DFT-LDA gives AlAsGa5P5 (#8) (at 1 GPa) a hole conductivity effective mass (directional harmonic mean) of 0.228 m0. GGA-PBEsol gives Sc2InAlN4 (Pmmm) (at 10 GPa) a volume per atom of 10.4 Å^3/atom.